First-principles data

Formula & Functional & Remark & Result \\
\hline
Ba$_2$OTe(001) on CuBSe$_2$(110) & r²SCAN+rVV10 with HSE06 band edges & - & band offset VBM(Ba$_2$OTe) − VBM(CuBSe$_2$) 0.640 eV; band offset CBM(Ba$_2$OTe) − CBM(CuBSe$_2$) 0.711 eV \\
hexagonal MoS$_2$(0001) on KMgH$_3$(110) & r²SCAN+rVV10 with HSE06 band edges & - & band offset VBM(MoS$_2$) − VBM(KMgH$_3$) 0.296 eV; band offset CBM(MoS$_2$) − CBM(KMgH$_3$) -1.87 eV \\
orthorhombic SrZrO$_3$(010) on CaS(100) & r²SCAN+rVV10 with HSE06 band edges & - & band offset VBM(SrZrO$_3$) − VBM(CaS) -1.92 eV; band offset CBM(SrZrO$_3$) − CBM(CaS) -0.00984 eV \\
P63/mmc InSe(0001) on F-43m AlP(110), fit 2 & r²SCAN+rVV10 with HSE06 band edges & - & band offset VBM(InSe) − VBM(AlP) 0.559 eV; band offset CBM(InSe) − CBM(AlP) -0.585 eV \\
cubic HfO$_2$(110) on ScNiSb(110) & r²SCAN+rVV10 with HSE06 band edges & - & band offset VBM(HfO$_2$) − VBM(ScNiSb) -3.99 eV; band offset CBM(HfO$_2$) − CBM(ScNiSb) 1.08 eV \\
Ta$_2$O$_5$(111) on BaSiF$_6$(10$\bar{1}$0) & r²SCAN+rVV10 with HSE06 band edges & - & band offset VBM(Ta$_2$O$_5$) − VBM(BaSiF$_6$) 2.85 eV; band offset CBM(Ta$_2$O$_5$) − CBM(BaSiF$_6$) -2.78 eV \\
Si$_2$N$_2$O(100) on PbO(100) & r²SCAN+rVV10 with HSE06 band edges & - & band offset VBM(Si$_2$N$_2$O) − VBM(PbO) -2.01 eV; band offset CBM(Si$_2$N$_2$O) − CBM(PbO) 1.74 eV \\
Pnma LaAsTe(100) on P-3m1 ThCu2P2(0001) & r²SCAN+rVV10 with HSE06 band edges & - & band offset VBM(LaAsTe) − VBM(ThCu$_2$P$_2$) 0.374 eV; band offset CBM(LaAsTe) − CBM(ThCu$_2$P$_2$) 0.480 eV \\
Cu$_2$ZnSiS$_4$(010) on Te(10$\bar{1}$0) & r²SCAN+rVV10 with HSE06 band edges & - & band offset VBM(Cu$_2$ZnSiS$_4$) − VBM(Te) -0.660 eV; band offset CBM(Cu$_2$ZnSiS$_4$) − CBM(Te) 1.63 eV \\
cubic SrZrO$_3$(100) on MgO(100) & r²SCAN+rVV10 with HSE06 band edges & - & band offset VBM(SrZrO$_3$) − VBM(MgO) 0.0365 eV; band offset CBM(SrZrO$_3$) − CBM(MgO) -1.81 eV \\
PbSe(100) on LiF(100) & r²SCAN+rVV10 with HSE06 band edges & - & band offset VBM(PbSe) − VBM(LiF) 5.08 eV; band offset CBM(PbSe) − CBM(LiF) -6.46 eV \\
RbHoO$_2$(10$\bar{1}$1) on tetragonal BaTiO$_3$(110) & r²SCAN+rVV10 with HSE06 band edges & 4f levels left out & band offset VBM(RbHoO$_2$) − VBM(BaTiO$_3$) -0.472 eV; band offset CBM(RbHoO$_2$) − CBM(BaTiO$_3$) 1.31 eV \\
SrWO$_4$(001) on Cu$_3$TaS$_4$(100) & r²SCAN+rVV10 with HSE06 band edges & - & band offset VBM(SrWO$_4$) − VBM(Cu$_3$TaS$_4$) -2.91 eV; band offset CBM(SrWO$_4$) − CBM(Cu$_3$TaS$_4$) 0.194 eV \\
RuSb$_2$(110) on MoSe$_2$(0001), fit 2 & r²SCAN+rVV10 with HSE06 band edges & - & band offset VBM(RuSb$_2$) − VBM(MoSe$_2$) 0.377 eV; band offset CBM(RuSb$_2$) − CBM(MoSe$_2$) -0.503 eV \\
BeO(11$\bar{2}$0) on Si$_2$N$_2$O(010) & r²SCAN+rVV10 with HSE06 band edges & - & band offset VBM(BeO) − VBM(Si$_2$N$_2$O) -1.87 eV; band offset CBM(BeO) − CBM(Si$_2$N$_2$O) 1.07 eV \\
Sr$_3$P$_4$(100) on PtP$_2$(100), fit 2 & r²SCAN+rVV10 with HSE06 band edges & - & band offset VBM(Sr$_3$P$_4$) − VBM(PtP$_2$) 0.213 eV; band offset CBM(Sr$_3$P$_4$) − CBM(PtP$_2$) -0.0434 eV \\